Task: estimate the DFT (PBEsol) result for Al2CS [R3m] (-1% equibiaxial strain in (0001)).
Answer: energy relative to the unstrained cell 2.796 meV/atom and mean in-plane stress, positive in tension -2.882 GPa

Q: What does DFT (PBEsol) give for the Ir-Sn compound IrSn4 [Ccce] (+1.5% equibiaxial strain in (001)) (remark: doubtful)?
A: The energy relative to the unstrained cell is 2.500 meV/atom.

Q: What does PBE+D3(BJ) give for SnHfS2Se2 [P3m1] (+1.5% equibiaxial strain in (0001))?
A: The energy relative to the unstrained cell is 4.639 meV/atom and the mean in-plane stress, positive in tension is 2.051 GPa.

Task: estimate the MACE-MPA-0 (machine-learned potential) result for In4TeSeS2 [Pm] (-2.25% biaxial strain in the (001) plane) (remark: doubtful: it relaxed to a cell whose proportions differ from the given one's by over 8%).
Answer: energy relative to the unstrained cell 3.666 meV/atom and mean in-plane stress, positive in tension -0.960 GPa

Task: estimate the PET-OMat-S (machine-learned potential) result for Li2SnN2 (lithium tin nitride) [P-3m1] (uniaxial strain ∥ [0001]: +0.5%).
Answer: energy relative to the unstrained cell 0.114 meV/atom and uniaxial stress, positive in tension 0.741 GPa

Task: estimate the MEAM (force field) result for the Pd-Ni compound PdNi [R-3m] (-0.75% equibiaxial strain in (0001)).
Answer: energy relative to the unstrained cell 1.656 meV/atom and mean in-plane stress, positive in tension -2.734 GPa

Q: What does rigid-ion Morse (force field) give for rutile SnO2 [P4_2/mnm] (-2.4% equibiaxial strain in (110))?
A: The energy relative to the unstrained cell is 23.84 meV/atom and the mean in-plane stress, positive in tension is -13.97 GPa.

Q: What does PET-OMAD-S (machine-learned potential) give for TiNb3Al2C2 (titanium niobium aluminum carbide) [P-3m1] (+1% equibiaxial strain in (0001))?
A: The energy relative to the unstrained cell is 2.566 meV/atom and the mean in-plane stress, positive in tension is 2.841 GPa.

Q: What does PW91 give for Al2NP [P3m1] (uniaxial strain ∥ [1-100]: +1.2%)?
A: The energy relative to the unstrained cell is 1.006 meV/atom and the uniaxial stress, positive in tension is 1.786 GPa.

Q: What does DFT (PBEsol) give for SnSi2Ge3 [I-4m2] (under biaxial strain of +3% in the (001) plane, other dimensions fixed)?
A: The energy relative to the unstrained cell is 19.25 meV/atom and the mean in-plane stress, positive in tension is 4.168 GPa.

Q: What does PET-OMat-S (machine-learned potential) give for TiPdNi2Si4 (titanium palladium nickel silicide) [Pm] (-3% equibiaxial strain in (001))?
A: The energy relative to the unstrained cell is 12.74 meV/atom and the mean in-plane stress, positive in tension is -4.672 GPa.

Q: What does DFT-LDA give for luzonite-type In0.25Ga0.75As (+1.2% equibiaxial strain in (001)) (remark: doubtful: it includes the strain energy of another functional's geometry)?
A: The energy relative to the unstrained cell is 3.719 meV/atom.

Q: What does WC give for LiAlS2 (lithium aluminum sulfide) [P3m1] (under biaxial strain of +3% in the (0001) plane, other dimensions fixed)?
A: The energy relative to the unstrained cell is 12.11 meV/atom and the mean in-plane stress, positive in tension is 3.350 GPa.

Q: What does MACE-MPA-0 (machine-learned potential) give for CuCr4AlTe8 (copper chromium aluminum telluride) [F-43m] (uniaxial strain ∥ [110]: -1.2%)?
A: The energy relative to the unstrained cell is 0.616 meV/atom and the uniaxial stress, positive in tension is -0.596 GPa.

Q: What does DFT (PBE) give for GaCuSSe [Cc] (+1.5% equibiaxial strain in (001))?
A: The energy relative to the unstrained cell is 2.415 meV/atom and the mean in-plane stress, positive in tension is 1.224 GPa.

Q: What does DFT-LDA give for Pb2ZrTiO6 (lead zirconium titanium oxide) [Pmm2] (under biaxial strain of +2.25% in the (010) plane, other dimensions fixed)?
A: The energy relative to the unstrained cell is 10.94 meV/atom and the mean in-plane stress, positive in tension is 5.464 GPa.

Q: What does DFT-LDA give for ordered Ga0.5Al0.5N [P4/mmm] (-3% strain along the [001] axis, no transverse cell relaxation)?
A: The energy relative to the unstrained cell is 11.61 meV/atom and the uniaxial stress, positive in tension is -15.26 GPa.

Q: What does SevenNet-0 (machine-learned potential) give for a two-dimensional crystal of SnSe (tin selenide) (in-plane strain: +2.4%, biaxial)?
A: The energy relative to the unstrained cell is 6.392 meV/atom and the mean in-plane stress, positive in tension is 0.817 N/m.

Q: What does DFT (PBE) give for AlSc2GaB2N6 [Cm] (uniaxial strain ∥ [100]: -2%)?
A: The energy relative to the unstrained cell is 2.321 meV/atom and the uniaxial stress, positive in tension is -3.346 GPa.

Task: estimate the PBE+D4 result for GaBP2 [R3m] (+2% biaxial strain in the (0001) plane, other dimensions held).
Answer: energy relative to the unstrained cell 9.577 meV/atom and mean in-plane stress, positive in tension 4.674 GPa

Q: What does DFT-LDA give for BiSbTe3 [R3m] (+1.5% strain along the [11-20] axis, no transverse cell relaxation)?
A: The energy relative to the unstrained cell is 1.832 meV/atom and the uniaxial stress, positive in tension is 1.190 GPa.

Task: estimate the DFT (PBEsol) result for B4 MgSe (+3% equibiaxial strain in (11-20)).
Answer: energy relative to the unstrained cell 9.466 meV/atom and mean in-plane stress, positive in tension 2.076 GPa

Q: What does DFT (PBEsol) give for wurtzite AlAs [P63mc] (+2.4% biaxial strain in the (10-10) plane)?
A: The energy relative to the unstrained cell is 11.95 meV/atom and the mean in-plane stress, positive in tension is 3.359 GPa.

Q: What does PET-MAD-S 1.6 (machine-learned potential) give for Ti2VTa2C5 [R-3m] (+0.75% biaxial strain in the (0001) plane)?
A: The energy relative to the unstrained cell is 1.536 meV/atom and the mean in-plane stress, positive in tension is 3.177 GPa.

Q: What does non-SCC DFTB (tight binding) give for α-quartz SiO2 [P3_221] (+2.4% equibiaxial strain in (0001))?
A: The energy relative to the unstrained cell is 3.235 meV/atom and the mean in-plane stress, positive in tension is 1.668 GPa.

Task: estimate the DFT (PBE) result for a two-dimensional crystal of WSeTe (in-plane strain: +2%, biaxial).
Answer: energy relative to the unstrained cell 9.033 meV/atom and mean in-plane stress, positive in tension 2.232 N/m

Task: estimate the MACE-MPA-0+D3(BJ) (machine-learned potential) result for As2Se3 [C2/m] (+3% biaxial strain in the (100) plane).
Answer: energy relative to the unstrained cell 8.782 meV/atom and mean in-plane stress, positive in tension 1.835 GPa

Task: estimate the MACE-MPA-0 (machine-learned potential) result for SrTiO3 [Amm2] (-2% biaxial strain in the (010) plane).
Answer: energy relative to the unstrained cell 10.50 meV/atom and mean in-plane stress, positive in tension -7.113 GPa

Task: estimate the PET-MAD-S 1.6 (machine-learned potential) result for Li2TaNbO6 (lithium tantalum niobium oxide) [R-3] (+1% equibiaxial strain in (0001)).
Answer: energy relative to the unstrained cell 1.505 meV/atom and mean in-plane stress, positive in tension 2.282 GPa

Q: What does DFT-LDA give for InF3 [Pm-3m] (-3% biaxial strain in the (110) plane, other dimensions held)?
A: The energy relative to the unstrained cell is 24.00 meV/atom and the mean in-plane stress, positive in tension is -7.926 GPa.

Q: What does DFT (PBEsol) give for SnRb8GeS8 [F-43m] (uniaxial strain ∥ [001]: +1%)?
A: The energy relative to the unstrained cell is 0.214 meV/atom and the uniaxial stress, positive in tension is 0.240 GPa.

Task: estimate the bond-order (force field) result for Cd2SeTe [Cm] (+2% biaxial strain in the (001) plane, other dimensions held).
Answer: energy relative to the unstrained cell 7.436 meV/atom and mean in-plane stress, positive in tension 1.860 GPa